When the band of the twist of CH2 bonded to C and Si (mixed with the rock of CH3 bonded to C; one mode per cell) at the reacting site before the step O-H* + O-Si(nPr)Cl2* → (O)2Si(nPr)Cl* + HCl (earlier: Si(nPr)Cl3 binds at O-H and loses Cl as HCl) on amorphous SiO₂ with a surface OH density of 4.1 nm⁻² (supercell cross-section 1.5 nm²) is calculated with rev-vdW-DF2 (remark: not checked against measurements; one small patch, and a learned potential made the glass), the infrared intensity (per cell, field normal to the surface) is 11 km/mol.